Formula & Theory & Remark & Thermochemical threshold energy at 0 K [eV] \\
\hline
reaction Sn(OH)$_2$(g) + e⁻ → Sn(OH)⁻(g) + OH(g) & r2SCAN-D4//ωB97X-D3(BJ) & not checked against measurements & 3.08 \\